DFT results

When substitutional Zr on the Ti site (ZrTi) (next to 12 Co and 4 Ti) in Ti₃NbCo₈ (space group Cm) (site fraction 1/9) is calculated with HSE06, the density of states N(E) averaged over approximately E_F ± 0.4 eV is 0.901 states/eV per atom.
We ran rev-vdW-DF2 on substitutional Li on the Na site (LiNa) in NaAuO₂ (space group P2₁/m) (site fraction 1/8) (remark: doubtful: it includes the strain energy of another functional's geometry) and found that its substitutional energy is 0.07 eV.
When the (101) surface of Mg2Sn5 (space group P4/mbm) (7.7 Å film) is calculated with HSE06 (remark: doubtful: it includes the strain energy of another functional's geometry), the surface energy σ is 0.52 J/m2.
We ran r2SCAN+SOC on substitutional Li on the Au site (LiAu) in Pd₅AuIn₄ (space group P4/mmm) (site fraction 1/4) (remark: doubtful: it includes the strain energy of another functional's geometry) and found that its substitutional energy is -0.72 eV.
We ran HSE06 on the (100) facet of HfCoSi₃ (space group Cmmm) (7.6 Å thin film) and found that its WF is 4.68 eV.
We ran PBEsol on a (100) film of Ca2MgPt2 (about 9 Å thick, with Sr for the outermost Ca) and found that its calculated E_g is 0.00 eV.
When Ag substituting for Ni (5-fold site) in Sr2MnNi3Ge4 (space group C222) (1 in 9) is calculated with WC, the density of states N(E) averaged over approximately E_F ± 0.4 eV is 0.605 states/eV per atom, the DOS spin polarization near E_F is 1.55 %, the net spin magnetization integrated over the cell is 8.832 μB and the maximum site-projected spin moment is 3.204 μB.
When Ti2V10CrMo3 (space group Pmmm) is calculated with HISS, the density of states N(E) averaged over approximately E_F ± 0.4 eV is 0.899 states/eV per atom and the E_mix (ref. TiV₅Mo₂ and TiV₅Cr₂, both I4/mmm) is -0.201 meV per atom.
We ran PET-OMat-S (machine-learned potential) on La₅FeAg₂ (space group Pbam) and found that its enthalpy of formation is -0.13 eV/atom.
We ran r2SCAN on the (110) facet of Heusler TaNi₂Al (6.3 Å thin film) and found that its mean nearest-neighbor separation is 2.490 Å, its slab thickness between the outermost nuclei is 4.201 Å and its shortest interatomic distance is 2.442 Å.
We ran HSE06 on Co₃Al₂Si (space group P4/mmm) and found that its calculated E_g is 0.00 eV.
We ran HSE06 on the (100) facet of Mg₆AuGa (space group I4/mmm) (12.3 Å thin film) and found that its WF is 3.82 eV.